DFT results

## a-InGaZnO₄ at a low density of 5.53 g/cm³, In atom (bonded to 6 O; to 5 O without the defect; 3.80 Å from the defect) at interstitial H (charge -1; as H on metal; nearest metals Ga at 1.6 Å, Zn at 1.7 Å, Ga at 3.1 Å, Ga at 3.1 Å and Ga at 3.1 Å)
DFT-r2SCAN results
remark: not checked against measurements; a learned potential made the glass; usually not the lowest form at this charge; without the cell's charged background, about 0.2 eV higher per unit of positive charge; with the core hole its sign may differ
In 1s BE shift (initial state only) vs. mean In BE of the defect-free film: -0.18 eV
ΔEB(In 1s, initial state) with respect to the same site in the defect-free cell: 0.12 eV